Calculated properties

formula, symmetry, case, functional, remark, result
lithium ozonide (010) surface, "Imm2, no. 44", t_film = 7.5 Å, TASK, -, E_vac − EF 6.35 eV
CoIrTa4 (101) surface, "P4/mcc, no. 124", t_film = 9.8 Å, DFT-PBEsol, -, DOS near EF (about ±0.2 eV) 0.996 states/eV per atom
CsRhSe2, "R-3m, no. 166", -, DFT-r2SCAN, doubtful, orientationally averaged effective hole mass (harmonic average) 0.958 mₑ
Cd4Mg3S2Te6Zn, "Cm, no. 8", -, DFT-HSE06, -, theoretical energy band gap 1.78 eV
Sr2FeO3, Immm, "(010) surface, 7.6 Å film", DFT-PBEsol, -, DOS near EF (about ±0.2 eV) 0.445 states/eV per atom; spin polarization ratio near the Fermi energy -100 %; largest atomic spin magnetic moment 2.929 μB
TaIrSi, Pnma, "(110) surface, 6.5 Å film", DFT-r2SCAN, -, surface energy γ 2.85 J m-2
PSiTe2Y4, "P2/m, no. 10", -, DFT-HSE06, -, cell volume per atom 26.4 Å³/atom
gallium nitride, -, "(110)-oriented film, thickness of about 8 Å, with substitution of the outermost Ga by Al", DFT-r2SCAN, -, IP 4.66 eV